{"compound": "VMoS4F", "space_group": "P1, No. 1", "method": "r2SCAN+rVV10", "ΔHf [eV per atom]": -1.3}
{"compound": "NaOsWO6", "space_group": "R3, No. 146", "method": "HSE06", "ΔHf [eV per atom]": -1.6}
{"compound": "Zn3In2N4", "space_group": "R-3m, No. 166", "method": "r²SCAN", "ΔHf [eV per atom]": 0.0}
{"compound": "HoOBr", "space_group": "Pmmn, No. 59", "method": "r2SCAN+rVV10", "ΔHf [eV per atom]": -3.2}
{"compound": "Nb2Fe", "space_group": "Cmmm, No. 65", "method": "r²SCAN", "ΔHf [eV per atom]": 0.1}
{"compound": "2H-MoS2", "space_group": "P63/mmc", "expt.": "formation enthalpy -276.1 kJ/mol (single crystal, 298 K)", "method": "r2SCAN+rVV10", "ΔHf [eV per atom]": -1.0}
{"compound": "CrMnAsF", "space_group": "P4/nmm", "method": "r2SCAN+rVV10", "ΔHf [eV per atom]": -1.2}
{"compound": "Li2FeF4", "space_group": "Cmmm", "method": "r2SCAN+U", "ΔHf [eV per atom]": -2.7}
{"compound": "HgCd2BeTe4", "space_group": "P21, No. 4", "method": "r2SCAN+rVV10", "ΔHf [eV per atom]": -0.4}
{"compound": "La2Tc3O9", "space_group": "I23, No. 197", "method": "HSE06", "ΔHf [eV per atom]": -2.3}
{"compound": "BaPd5Bi3", "space_group": "Cmcm, No. 63", "method": "r²SCAN", "ΔHf [eV per atom]": -0.5}
{"compound": "Pd3InSi4", "space_group": "R-3m, No. 166", "method": "r²SCAN", "ΔHf [eV per atom]": -0.2}
{"compound": "Ga3Bi5", "space_group": "Pmna", "method": "r2SCAN+rVV10", "ΔHf [eV per atom]": 0.0}
{"compound": "ZrTiO3", "space_group": "R-3m", "method": "r2SCAN+U", "ΔHf [eV per atom]": -3.2}
{"compound": "BaC", "space_group": "Amm2", "method": "r2SCAN+rVV10", "ΔHf [eV per atom]": 0.0}
{"compound": "Nb2N3", "space_group": "Pnma, No. 62", "method": "r²SCAN", "ΔHf [eV per atom]": -1.1}
{"compound": "X1-Sm2SiO5", "method": "r2SCANh", "ΔHf [eV per atom]": -3.6}
{"compound": "AlV6N7", "space_group": "R-3m, No. 166", "method": "r²SCAN", "ΔHf [eV per atom]": -1.3}
{"compound": "BiPtS3", "space_group": "P-1", "method": "r2SCAN+rVV10", "ΔHf [eV per atom]": -0.3}
{"compound": "NaVWI6", "space_group": "P42/m, No. 84", "method": "HSE06", "ΔHf [eV per atom]": -0.7}
{"compound": "SrTaSO7", "space_group": "P1, No. 1", "method": "r²SCAN", "ΔHf [eV per atom]": -2.5}
{"compound": "FeBi3", "space_group": "Pnma, No. 62", "method": "r2SCAN+rVV10", "ΔHf [eV per atom]": 0.2}
{"compound": "Ba2SrAlN3", "space_group": "P21/m, No. 11", "system": "spin-restricted", "method": "r²SCAN", "ΔHf [eV per atom]": -0.8}
{"compound": "PdIn2Se4", "space_group": "P21/c, No. 14", "method": "r2SCAN+rVV10", "ΔHf [eV per atom]": -0.5}